DFT results

Calculations on trigonal SnGa₅La₃O₁₄ in No. 150 with r2SCAN yield a refractive index n_⊥ for polarisation normal to c of 1.944 and a n (E ∥ c) of 1.958.

Calculations on cobalt aluminate spinel with r2SCAN+U yield a highest phonon frequency ω_max of 813 cm⁻¹, a zone-center wavenumber ν_LO of the highest longitudinal mode of 808 cm⁻¹, an average phonon frequency of 451 cm⁻¹, a T_D derived from the average phonon frequency of 865 K, a largest gap in the phonon spectrum of 0 cm⁻¹ and a ZPE of 83.9 meV per atom.

With r2SCAN + spin-orbit coupling, we obtain for holes in CdAlBiTe in R3m (remark: The undoped crystal's own electrons and holes change the coefficient by 10 μV/K or more up to 10¹⁸ per cm³ at 300 K, up to 10¹⁹ at 600 K and up to 10¹⁹ at 900 K, and the second set's often at heavier doping and lower temperature too. Those values, of which some even have their sign reversed, hang on the gap, and on giving electrons and holes the same relaxation time. r2SCAN can close a real gap. HSE06 gives these bands a gap of 0.08 eV) a thermoelectric power (TEP) at 900 K with doping of 1e+18 per cubic centimetre of -33 uV/K, a thermoelectric power (TEP) at 900 K with doping of 1e+19 per cubic centimetre of 122 uV/K and a thermoelectric power (TEP) at 900 K with doping of 1e+20 per cubic centimetre of 150 uV/K.

With r2SCAN, we obtain for trigonal PdMgF₆ in No. 163 a square root of the per-axis mean-square displacement (MSD) of Mg at 298 K of 0.086 Å, a square root of the per-axis mean-square displacement (MSD) of Pd at 298 K of 0.072 Å and a square root of the per-axis mean-square displacement (MSD) of F at 298 K of 0.103 Å.